| Crystal | Space group | Functional | Remark | Energy of mixing from Hf2MoIn and Hf2MoTl in the P4/mmm structure [meV/atom] |
|---|---|---|---|---|
| Hf<sub>6</sub>Mo<sub>3</sub>TlIn<sub>2</sub> | Cmmm, No. 65 | LDA (VWN) | doubtful: it includes the strain energy of another functional's geometry | 1.036 |